First-principles data

Ti2Mo2Rh [I4/mmm]; HSEsol; calculated band gap 0.00 eV